Computed values

With rev-vdW-DF2, we obtain for Ni/Si-terminated NiSi(111) with S at the transition state for inward diffusion (axes b < a < c, 1.3 S atoms/nm², between its most stable site up to 2.15 Å deep and that 2.15 to 4.3 Å deep) (remark: the saddle leads to a state with a displaced host atom) a max. host atom displacement of 1.55 Å and an energy penalty for host lattice deformation of 3.50 eV.